First-principles data

| Compound | Symmetry | System | Theory | Remark | Result |
|---|---|---|---|---|---|
| a-InGaZnO4 model prepared by cooling at 3 K/ps | - | Ga atom (bonded to 5 O; 3.67 Å from the defect) at an O vacancy (charge 0; the missing O was bonded to 1 In, 1 Ga and 1 Zn; nearest metals Ga at 1.5 Å, Zn at 1.8 Å, In at 1.8 Å, In at 3.4 Å and Zn at 3.4 Å) | r²SCAN | not checked against measurements; a learned potential made the glass; with the core hole its sign may differ | Ga 1s XPS binding energy shift (initial-state approximation) referenced to the mean of all Ga sites in the defect-free film 0.00 eV; initial-state Ga 1s core-level binding energy shift relative to the same atom in the defect-free structure -0.01 eV |
| Σ21 (4-21)[11-2] symmetric tilt grain boundary in rock-salt TiN | - | - | r²SCAN | - | shortest N–N interatomic distance 2.73 angstrom; shortest nitrogen-titanium distance 1.96 angstrom; shortest Ti–Ti interatomic distance 2.81 angstrom |
| amorphous In-Ga-Zn-O (In:Ga:Zn = 2:1:1) | - | Zn atom (bonded to 4 O at 1.92 to 2.03 Å), defect-free, melt-quenched sample 5 | HSE06 on r2SCAN geometries | such values missed their lab check; a learned potential made the glass | ⁶⁷Zn quadrupolar coupling constant C_Q -10.9 MHz |
| amorphous In-Ga-Zn-O (In:Ga:Zn = 1:1:2) | - | Zn atom (bonded to 4 O; 3.83 Å from the defect) at an O vacancy holding two H (charge 0; as two H on metals; the missing O was bonded to 1 In, 1 Ga and 2 Zn; nearest metals In at 1.9 Å, Zn at 2.4 Å, Zn at 2.4 Å, Ga at 2.7 Å and Zn at 3.4 Å) | HSE06 on r2SCAN geometries | such values missed their lab check; a learned potential made the glass; includes a lasting rearrangement of the glass | ⁶⁷Zn quadrupolar coupling constant C_Q -13.8 MHz |
| ZrSi2 | Cmcm | slip by [100] on (001), between atomic planes 1.83 Å apart, axes c < a < b | PBEsol on r2SCAN geometries | not checked against measurements | unstable stacking fault energy γ_usf with relaxation only normal to the slip plane 2057 mJ/m² |
| reaction Ti(N(CH3)2)2Cl2* + H* → Ti(N(CH3)2)Cl2* + HN(CH3)2* on Al-terminated Al3Ti(110) | - | - | RPBE//rev-vdW-DF2 | - | Ea relative to separately adsorbed reactants 1.07 eV |
| cobalt (Co) | #194 | [2-1-10] tensile test at a constant confining pressure of 4 GPa, other stresses relaxed, stress and strain measured from the hydrostatically compressed state | PBEsol | - | deformation enthalpy at 10% elongation 62.6 meV/atom |
| formation of SiH3(CH3) and SiF3(OH) from HF and SiF2(OH)(CH2SiH3) in aqueous solution | - | undissociated solutes at 1 mol L⁻¹ in pure water, no explicit solvent molecules | ωB97M-V/SMD//B3LYP-D4 | checked against only a few measurements; the continuum hydrates HF too weakly | ΔrG(25 °C) -108.7 kJ/mol; electronic reaction energy ΔE -102.4 kJ/mol |
| SiH3N(CH3)2 dissociation into N(CH3)2 and SiH3 on the Si-terminated (011) surface of PtSi (lattice axes b < a < c) | - | - | rev-vdW-DF2 | - | TS N···Si distance (bond cleavage) 2.02 angstrom; TS imaginary mode frequency with a frozen slab (absolute value) 162 cm-1; Bader charge on the adsorbate in the transition state (net) -0.22 e; zero-point energy correction to the forward activation energy -0.05 eV |
| antipolar orthorhombic (Pbca) ZrO2 with Al on 3.12% of the cation sites and F on 1.56% of the anion sites | - | stress-free, one quasi-random Zr31AlO63F cell | r2SCAN+rVV10 | - | volume/cation 33.49 Å3 |
| monoclinic HfO2 | P21/c | La on Hf's site, charge 0, spin 1/2, about C1 symmetry, nucleus: Hf with 7 O at 2.03 to 2.22 Å, 3.12 Å from the atom with the most spin | HSE06 | the isotropic part lacks core polarization | isotropic hyperfine coupling constant of ¹⁷⁷Hf -7.31 MHz; b(¹⁷⁷Hf) in A∥ = a + 2b -0.32 MHz |
| clean GaAs(001)-c(4×4)β | - | reaction H2S(g) → SH* + H* (dissociative adsorption) at the two atoms of one dimer (bare As and bare As), the dimer is the middle one of its block, 1.28 nm² cell | HSE06-D3(BJ)//r2SCAN+rVV10 | not checked against measurements | pre-reaction adsorption energy, negative when bound -0.27 eV; reaction energy relative to the separated reactants 0.82 eV |
| interstitially B-doped Σ5 (310)[001] symmetric tilt GB in CsCl-type RuAl | - | 1.18 at/nm² of solute | r2SCAN + Landauer transport | this method missed its lab check on pure metals' clean boundaries; may not be converged | change in specific resistance relative to the clean grain boundary -0.32 fΩ m²; RA 2.07 fΩ m²; mean electron reflection probability 73.0 %; Landauer–Büttiker conductance per unit area 0.3528 ×10¹⁵ S/m² |
| oxidation of the Ge-H bond in the SiGe cluster model Ge(SiH3)F2-H by aqueous peracetic acid | - | reactants plus 3 explicit H2O, etchant conc. 1 M, multistep oxidative route | ωB97M-V/C-PCM//B3LYP-D4 | this method missed its lab check; the change with temperature is unreliable; probably too high, as this functional overestimates saddles with a long O-O bond; ωB97M-V's barriers for Ge and SiGe are far above those from measured etch rates | log10 of the per-bond transition state theory rate in s⁻¹ at 80 °C in 1 M etchant -8.9 |
| amorphous SiO2 with 4.1 OH per nm² | - | reaction O-H* + Ru(EtCp)2 → O-Ru(EtCp)* + EtCpH (Ru(EtCp)2 = bis(ethylcyclopentadienyl)ruthenium) at a full inhibitor layer of tris(dimethylamino)(methyl)silane (bound by SiMe(NMe2)3 + H* → SiC5H15N2* + C2H7N; 1.4 per nm²), 1.45 nm² cell | HSE06-D3(BJ)//r2SCAN+rVV10 | not checked against measurements; one patch of a glass that a learned potential made; the slab has a lower form | ETS relative to the separated reactants 1.80 eV; transition-state energy relative to the adsorbed state 2.76 eV; adsorbed-product state energy with respect to the isolated reactants 0.89 eV; overall reaction energy, separated reactants to separated products 2.26 eV |
| amorphous In-Ga oxide (In:Ga = 3:1) | - | Ga atom (with a share of the trapped electrons; neighbours O at 1.83, 1.88 and 2.03 Å; nearest metal In at 2.70 Å; 2.69 Å from the defect) at an O vacancy holding one H (charge -1; as H on metal; the missing O was bonded to 1 In and 2 Ga; nearest metals Ga at 1.8 Å, In at 2.0 Å, Ga at 2.7 Å, Ga at 3.0 Å and Ga at 3.5 Å) | r²SCAN | a learned potential made the glass; it may ionize in a larger cell; metals trap two of the electrons, and in HSE06 such forms are almost never as stable as charge +1 | sphere-projected s population difference for the same atom (defective minus defect-free) 0.14 |
| single Cu atom on bicrystalline freestanding monolayer h-BN, 21.8° tilt boundary, 5-7 ring structure with N-N bonds | - | in its adsorbed configuration, reached from the upper face | r2SCAN+rVV10 | this method missed its lab check | out-of-plane position relative to the sheet center plane 2.13 angstrom |
| dissociation step *CH3C(C)CHC(CH3)CO → *CH3C(C)CHCCH3 + *CO on the (0001) facet of Ru | - | - | optB88-vdW//rev-vdW-DF2 | not checked against measurements | surface reaction energy ΔE, each adsorbate in its own cell -0.22 eV |
| Au adatom on free-standing 1H-MoSe2 monolayer with a MoSe_6 vacancy, one Mo removed with all six nearest Se | - | as adsorbed | r2SCAN+rVV10 | this method missed its lab check | distance of the atom from the monolayer mid-plane 0.00 angstrom |
| ruthenium at a Σ3 (112)[1-10] symmetrical tilt grain boundary in face-centered cubic copper | - | substituted for Cu, areal solute concentration 3.19 atoms/nm² | r2SCAN + Landauer transport | this method missed its lab check on pure metals' clean boundaries; may not be converged | change in specific resistance relative to the clean grain boundary 0.476 fΩ m²; RA 0.581 fΩ m²; mean electron reflection probability 39.5 %; Landauer–Büttiker conductance per unit area 0.6809 ×10¹⁵ S/m² |
| bare Mo(110) surface relative to amorphous SiO2 with 4.1 OH nm⁻² | - | initial uptake of MoOCl4 after the inhibitor pyridine (100 Pa; a layer with a one-molecule gap in each cell wherever it stays), precursor pressure of 10 Pa | transition-state theory on optB88-vdW//r2SCAN+rVV10 (no better than guessing on published processes) | r2SCAN+rVV10 missed its lab check on sticking probabilities; first steps on ideal surfaces, not a film's selectivity; one patch of a glass that a learned potential made; the slab has a lower form; this approach missed its lab check on selectivity; uptake on Mo(110) is rough | log10 of the uptake rate ratio of Mo(110) to SiO2 at 250 °C 1.1; log10 of the uptake rate ratio of Mo(110) to SiO2 at 400 °C 1.9; log10 of the uptake rate ratio of Mo(110) to SiO2 at 550 °C 2.4 |
| atomic P on the Ni-terminated δ-Ni2Si(100) surface | - | axes b < a < c, 1.9 P atoms/nm², most stable site | rev-vdW-DF2 | - | height of the phosphorus atom over the uppermost atoms of the pristine surface 0.89 angstrom; shortest P–Si distance 2.30 angstrom; shortest P–Ni distance 2.33 angstrom; net charge on phosphorus (Bader partitioning) -0.45 e |
| amorphous In-Zn oxide (In:Zn = 1:2) | - | In atom (bonded to 6 O; 3.31 Å from the defect) at an O vacancy (charge +2; the missing O was bonded to 4 In; nearest metals In at 2.4 Å, In at 2.4 Å, In at 2.5 Å, In at 2.7 Å and Zn at 3.0 Å) | r²SCAN | not checked against measurements; a learned potential made the glass; the structure isn't a minimum in HSE06; without the cell's charged background, about 0.2 eV higher per unit of positive charge; with the core hole its sign may differ | In 1s XPS binding energy shift (initial-state approximation) referenced to the mean of all In sites in the defect-free film -0.05 eV; initial-state In 1s core-level binding energy shift relative to the same atom in the defect-free structure -0.08 eV |
| nitrogen in-diffusion at Mo(110) | - | N at 1.8 at./nm², from its strongest binding site on the surface to its strongest within 2.15 Å below it | BEEF-vdW on rescaled rev-vdW-DF2 geometries | - | overall energy barrier without zero-point correction 2.08 eV |
| silicon–carbon bond scission by the HF2⁻ ion in water for SiC or SiCO modeled as the cluster Si(OH)3-CH2SiH3 | - | 2 extra explicit H2O, [etchant] = 1 M, associative pathway | LC-ωPBE-D3(BJ)/SMD//B3LYP-D4 | this method missed its lab check | Gibbs free energy of activation ΔG‡ at 25 °C for the greatest climb from the reactants or any previously reached minimum 165.0 kJ/mol; log10 of the per-bond transition state theory rate in s⁻¹ at 25 °C in 1 M etchant -16.1 |
| the gas-phase reaction AlBr3 → AlBr2 + Br | - | - | optB88-vdW//PBE0-D3(BJ) | not checked against measurements | reaction enthalpy ΔrH at T = 298 K 383.4 kJ/mol |
| AlH2/Ir(111) adsorption system | - | - | rev-vdW-DF2 | this method missed its lab check; a bond is so stretched that an adsorbate may be little more than its pieces | formation energy from bulk Al and gaseous H2 -2.32 eV |
| hexagonal lanthana | - | H in an interstitial position, under the most favourable growth conditions for the dopant, Δμ_H = -0.71 eV relative to the elemental phase | r2SCAN with HSE06 band edges | a lower state may be missing; not checked against measurements | E_form at the VBM (q = +1) -1.76 eV; E_form at the VBM (q = -1) 4.66 eV; defect formation energy at mid-gap 0.88 eV |
| clean W(110) | - | reaction MoF6 → MoF5* + F* at a full inhibitor layer of trimethoxy(propyl)silane (bound by Si(nPr)(OMe)3 → SiC5H13O2* + CH2O* + ½ H2; 2.0 per nm²), at a gas pressure of 10 Pa, in a 1.48 nm² simulation cell | transition-state theory on rev-vdW-DF2//r2SCAN+rVV10 | not checked against measurements; from a constrained structure, not a true saddle; the adsorbed precursor is ionized, so this holds only at about one per cell; the inhibitors move aside, over an unknown barrier; with estimated vibrations | decadic logarithm of the rate coefficient in s⁻¹ for reaction out of the adsorbed state at 400 °C 12.5 |
| barium chromium nitride Ba3CrN3 | #176 | r²SCAN geometry | HSE06 + Boltzmann transport with a constant mean free path | the same calculation in r2SCAN missed its lab check; the structure isn't fully relaxed; so anisotropic that a polycrystal's value can lie far from the mean; numerically unsure, as it hardly conducts in one direction | nH(295 K) from the magnitude of the mean Hall coefficient 0.0334 ×10²² cm⁻³ |
| OH-terminated α-Al2O3(0001) with a bridging-OH coverage of 15.3 per nm² | - | reaction O-H* + GaMe3 → O-GaMe2* + CH4 (first ligand exchange), 1.37 nm² supercell | r2SCAN+rVV10 | - | interatomic distance of the newly created Ga-O bond in the reaction product 1.87 angstrom |
| gaseous GeH2(OH) | - | name: dihydrido(hydroxo)germanium | ωB97M-V//ωB97X-D3(BJ) | - | contribution of germanium 4p atomic orbitals to the molecular orbital that loses an electron on vertical ionization 57 %; contribution of oxygen 2p atomic orbitals to the molecular orbital that loses an electron on vertical ionization 14 %; contribution of germanium 4s atomic orbitals to the molecular orbital that loses an electron on vertical ionization 13 %; contribution of hydrogen 1s atomic orbitals to the molecular orbital that loses an electron on vertical ionization 12 %; share of the vertical-ionization hole orbital not accounted for by the isolated atoms' occupied shells 4 %; r_rms of the orbital vacated on vertical ionisation 1.6 angstrom |